DFT results

r2SCAN+rVV10 run on InBaRbTe₃ [Cmcm, orthorhombic] finished: density = 4.80 g cm⁻³, formation energy ΔE_cp relative to the most competing phases = 59 meV atom⁻¹, cohesive energy E_c = 3.44 eV/atom